crystal, space group, functional, ΔHf [eV atom⁻¹]
MgMnSb, Pnma, r²SCAN, -0.28
ZrNiZn₂, Cmcm, r²SCAN, -0.36
NaZn₃(CO₃)₄, R32, r²SCAN, -1.53
K₄EuSi₃O₉, Ama2, r²SCAN, -2.75
Zn3TeO6, R3, r²SCAN, -1.44
nickel cobalt pyrophosphate, C2, r²SCAN+U, -2.11
KLiInI₃, P2₁/m, r²SCAN+rVV10, -1.14
Hg2TaBr5, I4mm, r²SCAN+rVV10, -0.68
IrCdTlH₆, P312, r²SCAN, -0.06
BaRhInGe, P4/nmm, r²SCAN, -0.65
Mo₂RhIr₅, Amm2, r²SCAN, -0.35
Cu5Au, Amm2, r²SCAN, 0.02
Sr₂Au₃ZnSb₄, P4̄m2, r²SCAN+rVV10, -0.54
Cu₂FeAlO₄, P3̄m1, r²SCAN+U, -1.79
SrYAgSn, F4̄3m, r²SCAN, -0.52
Rb₃Pm₂TmTe₆, C2/m, r²SCAN+rVV10, -1.65